Q: What does ωB97X-D3(BJ) give for gaseous F2⁻ (doublet, much stretched, anion of: fluorine)?
A: The d(F–F) is 1.957 Å.